Q: What does r²SCAN give for RuNi3V4Zr4 (space group Amm2, No. 38)?
A: The D(EF) is 0.78 per eV per atom.

Task: estimate the HSE06 result for Pu2PaRb3Se6 (space group C2/m, No. 12).
Answer: computed Eg 0.4 eV

Q: What does r²SCAN give for RhAsTe (space group Pca2_1, No. 29)?
A: The volume per atom is 20 A^3/atom.

Task: estimate the r²SCAN result for AlAg3La (space group I4mm, No. 107).
Answer: average QTAIM charge of La 1.55 e, average QTAIM charge of Ag -0.84 e and average QTAIM charge of Al 0.98 e

Q: What does r²SCAN give for SnTi2Y (space group Cmcm, No. 63)?
A: The electron occupation of the 5p subshell per tin atom is 3.3 and the Sn 5p-band center vs. EF (occupied states) is -2.15 eV.

Task: estimate the r²SCAN result for PdRhCa4 (space group C2/c, No. 15).
Answer: imaginary part of the interband dielectric function at 3 eV 6.6 and imaginary part of the interband dielectric function at 5 eV 3.9

Q: What does r²SCAN give for ZrHf2Sc6 (space group P-6m2, No. 187)?
A: The Sc 3d contribution to N(EF) in states per eV per Sc atom is 0.75, the Hf 5d contribution to N(EF) in states per eV per Hf atom is 0.88 and the Zr 4d contribution to N(EF) in states per eV per Zr atom is 1.14.

Q: What does r²SCAN give for Pt6RhTa2 (space group C2/m, No. 12)?
A: The electron occupation of the 5d subshell per tantalum atom is 3.8, the Ta 5d-band center vs. EF (occupied states) is -3.75 eV, the electron occupation of the 4d subshell per rhodium atom is 8.3, the Rh 4d-band center vs. EF (occupied states) is -3.10 eV, the electron occupation of the 5d subshell per platinum atom is 8.9 and the Pt 5d-band center vs. EF (occupied states) is -3.83 eV.